Compound  Symmetry  System  Functional  Remark  Atomic displacement along the outward surface normal from the bulk-truncated position [angstrom]  Displacement parallel to the surface from the ideal bulk site [angstrom]  Bader effective charge Q [e]  Minimum N-B distance [angstrom]
BN  P63/mmc  (10-10) surface, layered hexagonal structure, 17.3 Å slab, relaxed in the 1×1 cell, cut between atomic planes 1.44 Å apart, with B and N outermost on both sides, for the N atom 1.87 Å below the outermost atom  r²SCAN+rVV10  the clean faces are a reconstruction, which may need heat to form; may depend on the slab's thickness; the slab may have begun to change phase, so it may depend on the thickness  0.00  0.18  -2.28  1.446